compound  system  method  remark  tilt of the tails from the surface normal [degrees]
bare Pt(111)  ordered monolayer of the phosphonic acid C6H6F9O3P (R-PO(OH)2 → RPO3H* + ½ H2, R = 1H,1H,2H,2H-perfluorohexyl), 3.75 molecules per nm², 1 per cell  rev-vdW-DF2  this kind of calculation missed its lab check; such tilts were far too large  34
(111) face of bare iridium  ordered monolayer of the alcohol C4H10O (R-OH → RO* + ½ H2, R = butyl), coverage 5.24 molecules nm⁻², 1 per surface cell  rev-vdW-DF2  this kind of calculation missed its lab check; such tilts were far too large  30